Simulation summary

| Crystal | Case | Theory | pre-recoil average Bader net charge of the oxygen atoms bonded to it [e] |
|---|---|---|---|
| rearranged form of bare monoclinic HfO2(001), then modified (O replaced by S: 8.5 per nm²) | recoil ejection of HfS4 from the surface, kick along the outward normal to the group HfS4 as a whole with ligands that it shared with its neighbours, which has 2 Hf-O and 7 S-Hf bonds to the surface and whose Hf lies 1.38 Å below the highest atom, 1.06 nm² cell at 0 K | r2SCAN | -1.33 |